formula	space group	case	lab value	functional	remark	electron effective mass [m_0]
B6As5Sb	Pm, #6	-	-	DFT (LDA)	doubtful	0.29
double perovskite Cs2NaYBr6	-	+1.6% (001) biaxial strain	-	rSCAN	-	1.40
reidite (zirconium(IV) silicate)	I41/a, #88	-0.75% (110) biaxial strain	-	DFT-PBEsol	doubtful	3.47
Cs3TaO4	I-42m	-	-	DFT-HSE06	-	0.48
C8H6CrS4	P-1, #2	-	-	TASK	doubtful	2.19
Ca2SiTe4	P21/m	-	-	TM	doubtful	0.42
alpha-nitrogen (N)	-	P = 0.5 GPa	-	mTASK	doubtful: the differences between the cells may be largely numerical noise or rounding	2.61
BaSrO4	C2/m	at 12 GPa	-	DFT (LDA)	-	0.51
BaSr2CaSb2O	I4mm, #107	-	-	v2-sregTM	-	0.24
1T-PtS2	P-3m1	+4.5% shear strain between [11-20] and [0001]	-	optB86b-vdW	doubtful	0.29
ScSbIn2O6	R3	-	-	DFT-PBEsol	-	0.69
wurtzite CdTe	P63mc	+1.2% shear strain between [11-20] and [1-100]	unstrained CdTe (F-43m): electron mass = 0.11 m_e (298 K)	DFT (LDA)	-	0.06